Computed values

aqueous Si-Cl scission on post-halogen-etch Si (Si(SiH₃)₃-Cl cluster) with F⁻ as the attacking species, extra explicit waters: 3, etchant: 1 M, mechanism: associative by r²SCAN-D4/SMD//B3LYP-D4 (remark: this method missed its lab check; the change with temperature is unreliable; rough, as its top isn't a saddle) -> log10 of the Eyring rate per bond in s⁻¹ (80 °C, 1 mol/L of etchant) 6.6
OH/4H-SiC(0001) (1 ML, Si on-top sites), band of the O-H stretch of hydrogen-bonded OH bonded to Si (the 3rd highest in wavenumber of 3 such; one mode per cell) at the reacting site after the step O-H* + HfCl4 → O-HfCl3* + HCl, cell area 1.0 nm² by rev-vdW-DF2 (remark: an idealized termination; the product may have lower forms) -> harmonic wavenumber 3286 cm-1
anatase (TiO₂), Y_Ti center, net magnetization 1 μB (q = 0), 0 μB (q = -1) by DD-r²SCAN (remark: the same atoms are lower as another defect) -> mass-weighted displacement ΔQ between the charge states (0/-1) 2.99 amu^½ Å, largest displacement of an atom between the charge states (0/-1) 0.25 Å
bare m-ZrO₂(001) + 5.6 HCl(ads)/nm² in a rearranged geometry, 1.07 nm² surface cell by r²SCAN+rVV10 (remark: a rebuilt layer, which a real surface needn't reach; from a provisional projection) -> mean ICOHP of the intact back bonds to O before the modification (surface Zr bonded to 1 Cl of the added atoms) -4.79 eV, mean ICOHP of the intact back bonds to O after the modification (surface Zr bonded to 1 Cl of the added atoms) -4.50 eV